First-principles data

r2SCAN gives the 15 O atoms (those within 4 Å of the defect) at an O vacancy holding one H (charge +1; as H on metal; the missing O was bonded to 2 Ga and 1 Zn; nearest metals Zn at 2.2 Å, Ga at 2.2 Å, Ga at 2.4 Å, Zn at 2.8 Å and Ga at 3.2 Å) in amorphous-phase InGaZnO4 (remark: not checked against measurements; a learned potential made the glass; without the cell's charged background, about 0.2 eV higher per unit of positive charge) an average initial-state O 1s core-level binding energy shift relative to the same atoms in the defect-free structure of 0.14 eV.